Computed values

crystal	space group	case	functional	remark	result
an extra Nb atom in amorphous Pd80Si20	-	relaxed from the largest voids, mean over sites	r²SCAN	a learned potential made the glass	QB(Nb) at the TS of the lowest-Ea hop 1.53 e; volume enclosed by the zero-flux surfaces around Nb at the lowest-barrier hop's saddle point 12.6 Å^3; magnetic moment of Nb at the saddle point of the jump with the lowest migration barrier 0 μB; nearest-neighbor distance of Nb at the saddle point of the lowest-barrier hop 2.44 Å
clean Mo(110)	-	Nb atom (in Cl2Nb; bonded to 2 Cl, and to 4 Mo of the surface) of reacted NbCl5 (split into Cl2Nb (on Mo) and 3 × Cl (on Mo)), surface concentration Γ = 0.89 nm⁻²	r2SCAN on r2SCAN+rVV10 geometries	other products may be lower	ground-state partial charge on Nb from Bader analysis 1.01 e; Bader charge on Nb in the core-hole state, including the charge of the hole 0.59 e; Bader electrons gained by the adsorbate upon core-hole creation (overestimates the charge transfer) 1.34
cubic intermetallic ScAl	Pm-3m, No. 221	point defect Nb(Sc)	r²SCAN	-	partial charge on niobium from Bader analysis -0.24 e; Nb site moment, m(Nb) 0 μB; relaxation volume ΔV_rel -6.5 Å^3; closest Nb-Al contact 2.86 Å; closest Nb-Sc contact 3.34 Å
trigonal intermetallic Ni2Al3	P-3m1, No. 164	point defect Nb(Al), energetically preferred site among the inequivalent ones	r²SCAN	-	partial charge on niobium from Bader analysis 1.07 e; Nb site moment, m(Nb) 0 μB; relaxation volume ΔV_rel 5.9 Å^3; closest Nb-Ni contact 2.44 Å; closest Nb-Al contact 2.81 Å
one Nb atom on free-standing monolayer 1T-PtSe2 with two Se vacancies, one in each face and as close as they can be	-	where it lands	r2SCAN+rVV10	-	atoms-in-molecules (AIM) charge on Nb 1.66 e; site-projected moment of Nb (Hirshfeld scheme) 0.03 μB; total magnetic moment 1 μB; shortest Nb–Pt distance d_min 2.40 Å; shortest Nb–Se distance d_min 2.49 Å